Simulation summary

RhV₃Ta₄ [P4/mmm], substitutional Mo impurity at the vanadium site (Mo(V)) (site 3 of 3), 1 out of 12
functional: r2SCAN meta-GGA
DOS near EF (about ±0.4 eV): 1.019 states/eV per atom

B2 CuPd [Pm3̄m], substitutional Lu impurity at the Pd site (LuPd), 1 out of 16
functional: OFR2
DOS near EF (about ±0.4 eV): 0.496 states/eV per atom

Ga₂Cu₅In [I4/mmm]
functional: r2SCAN meta-GGA
DOS near EF (about ±0.4 eV): 0.218 states/eV per atom

Ru₅Cr₈ [R3̄m]
functional: r2SCAN meta-GGA
DOS near EF (about ±0.4 eV): 0.959 states/eV per atom

Rh₂PtCdO₆ [Cmmm], neutral vacant Rh site (VRh), 30 atoms per supercell
functional: OFR2
DOS near EF (about ±0.4 eV): 0.698 states/eV per atom

SnWV₄ [Cmmm]
functional: r2SCAN meta-GGA
DOS near EF (about ±0.4 eV): 0.852 states/eV per atom
enthalpy of mixing ΔH_mix from the Cmmm end members V₅Sn and W₅Sn: 63.76 meV/atom

Sr3Cu2Zn2As4 [P-3m1], neutral As vacancy (4-fold site), 33-atom cell
functional: HSE06 hybrid DFT
DOS near EF (about ±0.4 eV): 0.125 states/eV per atom

TiRhAs [P31m]
functional: r2SCAN meta-GGA
DOS near EF (about ±0.4 eV): 0.667 states/eV per atom

PdSr₃P₄ [Immm], substitutional Na impurity at the Sr site (NaSr) (8-fold site), 1 out of 12
functional: r2SCAN meta-GGA
DOS near EF (about ±0.4 eV): 0.273 states/eV per atom

Al₆Cu₂CoRu [P3m1], neutral antisite Al on the Ru sublattice (AlRu), 40 atoms per supercell
functional: r2SCAN meta-GGA
DOS near EF (about ±0.4 eV): 0.262 states/eV per atom

TaSi₂ [P3₁12], substitutional Ir impurity at the Si site (IrSi), 1 out of 18
functional: r2SCAN meta-GGA
DOS near EF (about ±0.4 eV): 0.338 states/eV per atom

GaIn₆Ca [P4/mmm]
functional: rev-vdW-DF2
DOS near EF (about ±0.4 eV): 0.447 states/eV per atom

AuPt₇Cu [Imm2]
functional: DFT (PBEsol)
DOS near EF (about ±0.4 eV): 1.204 states/eV per atom
enthalpy of mixing ΔH_mix from the Immm end members Pt₈Au and Cu₈Au: -33.27 meV/atom

RuLa [P6₃/mmc]
functional: DFT (PBEsol)
remark: doubtful
DOS near EF (about ±0.4 eV): 0.609 states/eV per atom

PdMgCa [Pnma]
functional: r2SCAN meta-GGA
DOS near EF (about ±0.4 eV): 0.392 states/eV per atom

FeMn₂Sr₃O₉ [P3m1], substitutional Rb impurity at the Sr site (RbSr) (site 2 of 3), 1 out of 9
functional: HSE06 hybrid DFT
DOS near EF (about ±0.4 eV): 0.116 states/eV per atom
spin polarization near the Fermi level: 37.78 %
net spin magnetisation per cell: 11 μB
max. atomic spin moment ms: 3.296 μB